Computed values

* As-doped ZnTe (10^17.5 cm⁻³) grown at 320 °C with an anion share of 0: HSE (33% exact exchange) defect energies in mass action (remark: in holes, at the solubility limit) common logarithm of the doping limit per cubic centimetre 16.97
* 4H-SiC crystal grown in hydrogen (10^−0.5 bar, 2200 °C, anion share 1) with Al incorporated at 10^20.5 cm⁻³: our DFT code (r²SCAN) (remark: hydrogen from H2 or its compound with the anion, whichever gives it the lower chemical potential; in holes, at the solubility limit) common logarithm of the doping limit per cubic centimetre 20.65
* Nb-doped WS2 (10^20.3 cm⁻³) grown at 1100 °C with an anion share of 0.7: our DFT code (r²SCAN) (remark: in holes, at the solubility limit) common logarithm of the doping limit per cubic centimetre 20.81
* Be-doped GaAs (10^18.8 cm⁻³) grown at 800 °C with an anion share of 1: VASP (PBEsol with hybrid band edges) (remark: in holes, at the solubility limit) common logarithm of the doping limit per cubic centimetre 19.70
* Zn-doped GaSb (10^18.1 cm⁻³) grown at 675 °C with an anion share of 0.5: VASP (PBEsol) (remark: in holes, at the solubility limit) common logarithm of the doping limit per cubic centimetre 20.68
* 420 °C-grown Ge with 10^20.29/cm³ Ga doping: VASP (PBEsol with hybrid band edges) (remark: in holes, at the solubility limit) common logarithm of the doping limit per cubic centimetre 20.15
* Na-doped SnSe (10^19.75 cm⁻³) grown at 500 °C with an anion share of 1: VASP (PBEsol) (remark: in holes, at the solubility limit) common logarithm of the doping limit per cubic centimetre 20.64